Computed values

Formula  Symmetry  System  Theory  Remark  Result
monoclinic HfO2  P21/c  substitutional carbon on the oxygen site complexed with substitutional tin on the hafnium site, lowest formation energy configuration for each q  r²SCAN  not checked against measurements  minimum eigenvalue of the elastic dipole tensor P(q = +2), electron chemical potential at the VBM (positive for a defect that expands the host) -2.3 eV; middle of the three eigenvalues of the elastic dipole P, charge state q = +2, Fermi level pinned at the VBM, P > 0 for expansion 15.1 eV; largest elastic dipole eigenvalue at charge +2, Fermi energy at the valence-band maximum (positive if the lattice expands) 23.7 eV
reaction Ir(hfac)(CO)2(g) + 1/2 Si2H6(g) → Ir(s) + SiH3OC(CF3)(CHC(CF3)(O))(g) + 2 CO(g)  -  hfac: hexafluoroacetylacetonate  CCSD(T) with measured sublimation enthalpies  -  change in enthalpy on reaction, ΔH, at 298 K 0.32 eV
polar orthorhombic (Pca21) ZrO2 with Al on 12.5% of the cation sites and compensating vacancies on 3.12% of the O sites, with the dopants clustered on neighbouring sites  -  stress-free, Zr28Al4O62 cell, lowest unconstrained path found for polarization reversal in 32 formula units  r2SCAN+rVV10  -  cell volume per cation at the saddle point 33.33 Å3; computed band gap (at the transition state) 3.80 eV
alpha-cristobalite SiO2 (101) surface carrying 4.9 × 10¹⁴ single silanols/cm²  -  band of the O-H stretch of hydrogen-bonded OH bonded to Si (the higher in wavenumber of 2 such; one mode per cell) at the reacting site after the step O-H* + Mo(NMe2)4 → O-Mo(NMe2)3* + HNMe2, cell area 1.6 nm²  r2SCAN+rVV10  such values missed their lab check in r2SCAN+rVV10; the product may have lower forms  ω_harm 3544 cm⁻¹; harmonic wavenumber with deuterium substituted for hydrogen 2583 cm⁻¹
hydroxylated monoclinic ZrO2(-111), with 4.5 bridging OH per nm²  -  C atom (bonded to H, O and 2 C) of intact adsorbed AlMe2(OiPr), coverage 0.75 per nm²  PBEsol ΔSCF on r2SCAN+rVV10 geometries  its lab check passed, but had no case like this; a bond of the surface opens  EB(C 1s) (adsorbate-free surface E_vac = 0, calibrated to one experimental line) 290.98 eV
Ru(0001)-p(2×2)-O (θ = 1/4, hcp sites)  -  surface Ru atom (bonded to 9 Ru, and to 2 C of the adsorbate; 1.0 Å below the adsorbate-free surface's top heavy atom) beside intact adsorbed Pt(MeCp)Me3, 0.99 nm⁻² coverage  r2SCAN+rVV10  partly dissociated, with a bond stretched by over 18%  minimum bond distance r_min(Ru–Ru) 2.64 Å; longest Ru–Ru bond 2.73 Å; distance from Ru to the nearest C atom of the adsorbate 2.32 Å; Ru-C bond length to adsorbate (max) 2.47 Å
pseudomorphic Si0.5Ge0.5 on Si(001)  -  Ge atom (bonded to 2 Si at 2.40 to 2.55 Å and 1 Ge at 2.46 Å; 2.0 Å from the defect's centre; 6.3 Å into the Si0.5Ge0.5 from the interface) at a Ge vacancy (charge 0; 4.9 Å into the Si0.5Ge0.5 from the interface) in a stack  PBEsol ΔSCF on HSE06 geometries  atoms' shifts narrowly missed their lab check; one small model of the interface  Ge 2p BE shift (reference: mean line position inside defect-free Si0.5Ge0.5) -0.19 eV; Ge 2p initial-state shift with respect to the average binding energy in the interior of the Si0.5Ge0.5 without the defect 0.04 eV; final-state contribution to the Ge 2p binding-energy shift relative to the mean line inside defect-free Si0.5Ge0.5 -0.23 eV
θ-Al2O3  -  substitutional fluorine on the oxygen site complexed with substitutional nitrogen on the oxygen site, charge -1, spin 1/2, on the O site with 3 Al at a mean 1.83 Å and the O site with 4 Al at a mean 1.93 Å, about C1 symmetry, nucleus: N with 4 Al at 1.81 to 1.91 Å, part of the defect, 4.23 Å from the atom with the most spin  HSE06  this charge is never the stable one  site-projected net spin of p character (PAW sphere) 0.001 electrons
outward F diffusion at Ti5Si3(0001) (Si/Ti termination)  -  2.1 F/nm², most stable site at 2.15–4.3 Å depth → most stable site at depth ≤ 2.15 Å  RPBE + harmonic transition-state theory on rescaled rev-vdW-DF2 geometries and vibrations  not checked against measurements  log10 of the rate coefficient in 1/s at 200 °C -6.2; log10 of the rate coefficient in 1/s at 300 °C -2.9; log10 of the rate coefficient in 1/s at 400 °C -0.6
the aqueous cleavage of the Si-Ge bond of SiH2(GeH3)-GeH3 (a cluster model of SiGe) by HF2⁻  -  4 further explicit waters, etchant at 1 mol/L, associative path  PBE0-D3(BJ)/SMD//B3LYP-D4  this method missed its lab check; the change with temperature is unreliable; ωB97M-V's barriers for Ge and SiGe are far above those from measured etch rates  log10 of the reaction rate per bond in 1/s from the Eyring equation at 80 °C with 1 M etchant -2.0
YAG (Y3Al5O12)  Ia-3d  interstitial Ag  r2SCAN with HSE06 band edges  a lower state may be missing; the guest may have taken a host atom's site; less sure for a partly filled d or f shell; the host's gap may be too narrow  (+/-) CTL above the VBM 5.50 eV; (+/-) CTL below the CBM 0.75 eV
4H-SiC  -  substitutional nitrogen on the carbon site complexed with a vacancy on the carbon sublattice, hk configuration on the C sublattice, M = 0 μB (q = +1) and 1 μB (q = 0), metastable geometry in the +1 charge state  HSE06  such barriers missed their lab check, and real ones can be far lower  Marcus electron-capture barrier, q = +1 0.34 eV; classical barrier for hole capture at charge state 0 (configuration-coordinate diagram) 0.90 eV; Marcus activation energy for hole capture by the defect in charge state 0 0.54 eV
O vacancy near the amorphous Al2O3/β-Ga2O3(-201) interface  -  a-Al2O3 side, 3.7 Å from interface 1, site with 3 Al nearest neighbors  TASK  one site in one model; a lower structure may be missing; the same calculation in HSE06 missed its lab check  (+2/0) trap energy level above the β-Ga2O3 valence band (ET − EV) 3.73 eV
AlN  -  substitutional lithium on the aluminum site complexed with substitutional sulfur on the nitrogen site, charge +2, spin 3/2, about C3v symmetry, nucleus: Li with 4 N at 2.05 to 2.19 Å, 1 S at 2.30 Å and 3 Al at 2.58 Å, part of the defect, 2.05 Å from the atom with the most spin  r2SCAN on HSE06 geometries  the ground state is unsure  a_iso(⁷Li) 4.44 MHz; dipolar HFCC A_dip of ⁷Li (A∥ = A_iso + 2A_dip) -1.71 MHz; ⁷Li quadrupolar coupling constant CQ 0.02 MHz; site spin magnetisation (Voronoi-cell integration) 0.092 electrons
gas-phase dissociation YCl2(OSiMe3) → YCl2 + OSiMe3  -  -  B2GP-PLYP-D3(BJ)//ωB97X-D3(BJ)  not checked against measurements  bond strength (BDE, 0 K) 5.87 eV
Si0.5Ge0.5(100) (2×1) reconstruction with one F on each atom of the dimers  -  etch step F2(g) → F (on a further Si and a further Ge) + F (on the site's own Ge), with the surface's Si-Ge parted (the first reaction of F2 near the Ge-Ge back bond of (*Ge)GeF3; once the site has reacted with 2 F2), 1.22 nm² surface cell  r2SCAN+rVV10  this method missed its lab check on barriers; a lower path may exist; another bond may react more easily; one random arrangement of the alloy; the saddle may be that of another motion  forward activation barrier starting from the adsorbed reactant 0.02 eV; ETS − E_separated reactants -0.14 eV; reverse activation energy 6.01 eV; overall barrier height, max(Ej − Ei) for state j after state i 0.02 eV
anatase TiO2:Gd,F (1 Gd replacing Ti, 1 F replacing O, 16-formula-unit cell)  -  most stable ordering found, relaxed to zero stress, space group Pm, a ≤ b in the parent anatase cell, single domain at 0 K, clamped lattice  r2SCAN+rVV10 with PBEsol's Born charges and ε∞  this method missed its lab check; functionals give different space groups; the cell is polar, so this may be a frozen ferroelectric's response  orientationally averaged static dielectric constant 46.9; total (electronic + ionic) dielectric constant along a 51.1; static permittivity in the b direction 63.0; static relative permittivity along the c axis 26.5
adsorbed CHCCHCCHC on Rh(100)  -  -  rev-vdW-DF2  -  closest C(ads)–Rh(surf) contact 2.00 Å; longest C-C bond length in the adsorbate 1.45 Å; intramolecular C–H bond length of the adsorbed species 1.10 Å
amorphous In-Ga-Zn oxide (In:Ga:Zn = 1:1:2)  -  O atom (bonded to 1 In, 1 Ga and 1 Zn at 1.88 to 2.14 Å), defect-free, quenched sample 8  LAK on r2SCAN geometries  such values missed their lab check; a learned potential made the glass  ¹⁷O quadrupole coupling constant (C_Q) 3.24 MHz
tetragonal (P42/nmc) ZrO2 with Zn on 3.12% of the cation sites and compensating vacancies on 1.56% of the O sites  -  clamped to the polar phase's (111) plane at -2% biaxial strain, in its own lowest orientation, one quasi-random Zr31ZnO63 cell  HSE06 on r2SCAN+rVV10 geometries  not checked against measurements  shift of the highest occupied level from its position in the polar Pca2_1 film, using anion alignment -0.18 eV; E_CBM − E_CBM(polar Pca21 film), aligned at the anions 0.34 eV
reaction Hf(NH2)(Cp)* + H* → Hf(NH2)* + CpH* on Hf/N-terminated HfN(100)  -  -  rev-vdW-DF2  this method missed its lab check; close to its periodic image, so may depend on the cell's size; a lower minimum lies just before the saddle; only an estimate, as no saddle converged  ΔE‡ from the separately adsorbed reactants 2.18 eV
ZrSi2  Cmcm  vacancy-mediated migration of palladium, replacing Zr, paired with a vacancy on the Zr sublattice, axis lengths c < a < b  optB86b-vdW on r2SCAN geometries  the same calculation in r2SCAN missed its lab check  diffusion activation energy at constant vacancy concentration 3.50 eV
ZrSiO4  I41/amd  vacancy of O next to a vacancy of Si, charge -1, spin 1/2, about C1 symmetry, nucleus: Zr with 8 O at 2.07 to 2.28 Å, 2.07 Å from the atom with the most spin  HSE06  this charge is never the stable one; the isotropic part is numerically unsure by about 3 MHz; the isotropic part lacks core polarization  ⁹¹Zr Fermi contact term A_iso 3.19 MHz
amorphous InGaZnO4 with 6.9 OH per nm²  -  band of the bend of OH bonded to two Zn (the lower in wavenumber of 2 such; one mode per cell) at the reacting site after the step O-H* + SiH3(NiPr2) → O-SiH3* + HNiPr2, 1.2 nm² cell  rev-vdW-DF2  not checked against measurements; one small patch, and a learned potential made the glass; the product may have lower forms; less sure, as it couples to atoms that were held  IR intensity per cell with the field normal to the surface 9.8 km/mol
gas-phase dissociative ionization e⁻ + SbCl2(NHtBu) → SbCl(NHtBu) + Cl⁺ + 2 e⁻  -  -  ωB97M-V//ωB97X-D3(BJ)  not checked against measurements  thermochemical threshold Eth(0 K) 16.48 eV
GaP  -  substitutional magnesium on the gallium site complexed with a vacancy on the phosphorus sublattice, charge -1, spin 1/2, about Cs symmetry, nucleus: P with 4 Ga at 2.35 to 2.38 Å, 2.38 Å from the atom with the most spin, mean of 2 alike  PBEsol on HSE06 geometries  -  site spin magnetisation (Voronoi-cell integration) 0.064 electrons
GaN  -  substitutional germanium on the gallium site complexed with substitutional manganese on the gallium site, spin state with total moment 4 μB for defect charge +1 and 5 μB for defect charge 0  HISS  such values missed their lab check  classical (Franck-Condon) emission energy for radiative electron capture at charge +1 1.98 eV; vertical optical transition energy for electron ionization at q = 0 3.49 eV; vertical PL energy, valence band hole captured by the defect at q = 0 0.57 eV; vertical absorption energy for exciting a valence band electron to the defect at charge +1 2.08 eV
bare (100)-oriented copper surface  -  N atom (bonded to 2 C and Hf, and to Cu of the surface; one of 3 alike) of intact adsorbed HfCp(NMe2)3, 0.99 nm⁻² coverage  RPBE ΔSCF on r2SCAN+rVV10 geometries  not checked against measurements  core-level N 1s binding-energy shift (relative to N bonded to 2 C and Hf in gaseous HfCp(NMe2)3, a mean over 3 such atoms, after adding the adsorbate-free surface's work function) 0.33 eV
amorphous In-Ga-Zn-O (In:Ga:Zn = 2:1:3)  -  Ga atom (bonded to 4 O at 1.83 to 1.89 Å), undefected host, quenched structure no. 6  r2SCAN with semicore states  such values missed their lab check; a learned potential made the glass  NQCC C_Q for Ga-71 16.8 MHz
polar Pca2₁ phase of ZrO2 with 3.12 cat.% Ca and 3.12 cat.% W  -  unstressed, disorder represented by a single Zr30CaWO64 quasirandom cell  PBEsol  -  direction-averaged clamped-strain static permittivity 27.1; static k value along the long a-axis at fixed strain 23.3; constant-strain static dielectric constant, b-axis component 29.6; static dielectric tensor component ε33 at fixed strain, with 3 along the polar axis c 28.6
non-crystalline Ga2O3  -  O atom (bonded to 2 Ga; 3.05 Å from the defect) at an O vacancy holding one H (charge -1; as H on metal; the missing O was bonded to 3 Ga; nearest metals Ga at 1.6 Å, Ga at 1.9 Å, Ga at 2.1 Å, Ga at 3.2 Å and Ga at 3.4 Å)  r²SCAN  such values missed their lab check; a learned potential made the glass; metals trap two of the electrons  ¹⁷O quadrupole coupling constant (C_Q) -6.15 MHz; ηQ 0.53
amorphous In-Ga-Zn-O (In:Ga:Zn = 1:3:6)  -  In atom (bonded to 5 O; 3.14 Å from the defect) at an O vacancy holding two H (charge +2; as one H on metal and a hydroxyl; the missing O was bonded to 3 In and 1 Zn; nearest metals In at 2.2 Å, In at 2.4 Å, Zn at 2.5 Å, In at 3.1 Å and In at 3.2 Å)  r²SCAN  such values missed their lab check, which had only other elements; a learned potential made the glass  ¹¹⁵In nuclear quadrupole coupling constant (C_Q) -188 MHz; ηQ 0.65